Computed values

Sb3Te2S8 [No. 12]; r2SCAN+rVV10; imaginary part of the interband dielectric function at 0.5 eV: 11; imaginary part of the interband dielectric function at 0.75 eV: 5.7; imaginary part of the interband dielectric function at 1 eV: 3.9; imaginary part of the interband dielectric function at 1.25 eV: 6.6; imaginary part of the interband dielectric function at 1.5 eV: 13; imaginary part of the interband dielectric function at 2 eV: 11
Ti2Cu2GeSiAs2 [P-4m2]; r2SCAN; imaginary part of the interband dielectric function at 3 eV: 18; imaginary part of the interband dielectric function at 5 eV: 12
Rh6MoV [No. 187]; r2SCAN; imaginary part of the interband dielectric function at 3 eV: 29; imaginary part of the interband dielectric function at 5 eV: 7.7
Ba3SiBr2 [No. 71]; r2SCAN+rVV10; imaginary part of the interband dielectric function at 0.5 eV: 7.1; imaginary part of the interband dielectric function at 0.75 eV: 6.3; imaginary part of the interband dielectric function at 1 eV: 6.2; imaginary part of the interband dielectric function at 1.25 eV: 5.9; imaginary part of the interband dielectric function at 1.5 eV: 6.4; imaginary part of the interband dielectric function at 2 eV: 4.5
Ir2Rh3Mg [No. 12]; r2SCAN; imaginary part of the interband dielectric function at 0.5 eV: 132; imaginary part of the interband dielectric function at 0.75 eV: 106; imaginary part of the interband dielectric function at 1 eV: 101; imaginary part of the interband dielectric function at 1.25 eV: 69; imaginary part of the interband dielectric function at 1.5 eV: 45; imaginary part of the interband dielectric function at 2 eV: 32
Sr6AgAu5 [Cmmm]; r2SCAN; imaginary part of the interband dielectric function at 3 eV: 5.9; imaginary part of the interband dielectric function at 5 eV: 4.4
NiCo [No. 62]; r2SCAN; imaginary part of the interband dielectric function at 0.5 eV: 28; imaginary part of the interband dielectric function at 0.75 eV: 36; imaginary part of the interband dielectric function at 1 eV: 35; imaginary part of the interband dielectric function at 1.25 eV: 41; imaginary part of the interband dielectric function at 1.5 eV: 43; imaginary part of the interband dielectric function at 2 eV: 29
Sn2InSb [No. 122]; r2SCAN+rVV10; imaginary part of the interband dielectric function at 0.5 eV: 4.5; imaginary part of the interband dielectric function at 0.75 eV: 6.9; imaginary part of the interband dielectric function at 1 eV: 18; imaginary part of the interband dielectric function at 1.25 eV: 24; imaginary part of the interband dielectric function at 1.5 eV: 19; imaginary part of the interband dielectric function at 2 eV: 16
IrMg2Y [No. 63]; r2SCAN; imaginary part of the interband dielectric function at 3 eV: 13; imaginary part of the interband dielectric function at 5 eV: 5.5
AlRhPt2 [No. 69]; r2SCAN; imaginary part of the interband dielectric function at 3 eV: 16; imaginary part of the interband dielectric function at 5 eV: 6.1
IrUSi3 [No. 107]; r2SCAN; imaginary part of the interband dielectric function at 0.5 eV: 62; imaginary part of the interband dielectric function at 0.75 eV: 48; imaginary part of the interband dielectric function at 1 eV: 27; imaginary part of the interband dielectric function at 1.25 eV: 23; imaginary part of the interband dielectric function at 1.5 eV: 21; imaginary part of the interband dielectric function at 2 eV: 21
ScRuRhSi2 [I-4m2]; r2SCAN; imaginary part of the interband dielectric function at 0.5 eV: 18; imaginary part of the interband dielectric function at 0.75 eV: 34; imaginary part of the interband dielectric function at 1 eV: 20; imaginary part of the interband dielectric function at 1.25 eV: 9.7; imaginary part of the interband dielectric function at 1.5 eV: 16; imaginary part of the interband dielectric function at 2 eV: 22